{"compound": "gaseous Mn(OH)(Me-amd)⁺", "system": "quintet, cation of: (N,N'-dimethylacetamidinato)(hydroxo)manganese", "method": "PBE0-D3(BJ)//ωB97X-D3(BJ)", "electronic energy of the S = 3 state relative to the S = 2 state [eV]": 0.35}
{"compound": "gaseous Mn(OH)(Me-amd)⁻", "system": "quintet, anion of: (N,N'-dimethylacetamidinato)(hydroxo)manganese", "method": "B2GP-PLYP-D3(BJ)//ωB97X-D3(BJ)", "electronic energy of the S = 3 state relative to the S = 2 state [eV]": 0.06}